Compound, Case, Theory, Hf-O WBO (bond to leaving group), Intrinsic atomic orbital (IAO) charge on the Hf center [e], IAO charge on the leaving O [e]
INT2 for Hf–O cleavage by H2SO4 in the HfO2 cluster model Hf(OH)3-OHf(OH)3 in aqueous solution, "3 further explicit waters, etchant at 1 mol/L, its parts already together, a path on which the metal first binds the new group; at this point: with the bond whole and a new group other than water on the metal", ωB97M-V/SMD//B3LYP-D4, 0.28, 1.76, -0.67